Calculated properties

At the DD-RSH-CAM level, Ge on Ti's site in rutile TiO2 (P42/mnm) shows a Ge dopant offset from the lattice site at q = +2 of 0.26 Å.